According to HISS+SOC, Ag2Cu3Zn (space group P4/mmm) has a cell volume per atom of 14.2 A^3/atom. At the r2SCAN level, In₂AlNAs₂ (space group Cm, #8) shows a cell volume per atom of 21.5 A^3/atom. According to r2SCAN, MoPt2Au2 (space group P-3m1) has a cell volume per atom of 16.2 A^3/atom. According to rVV10, Hf₂TiS₂Se₄ (space group P3m1, #156) (under biaxial strain of -3% in the (0001) plane) has a cell volume per atom of 22.7 A^3/atom.